{"compound": "the reaction Mo((CH3)3CN)2Cl2* → Mo(CH3C(CH2)(CH3)N)((CH3)3CN)Cl2* + H* on Mo(110) precovered with 2.3 (CH3)3CN per nm²", "system": "1.75 nm² cell", "method": "RPBE//rev-vdW-DF2", "remark": "it may split as it lands; the reactant is unbound in this method, so this means little", "E_TS − E_IS, with the adsorbed reactant as initial state [eV]": 0.87}